[HSE06+D3(BJ)] HfPtSe2Te2 (space group Pm): volume = 23.9 Å³/atom